Calculated properties

PBE predicts that TaVO4 in Cmmm has a formation energy per atom of -2.56 eV/atom.

r2SCAN gives LiTlPdF6 in R-3 a formation energy per atom of -2.02 eV/atom.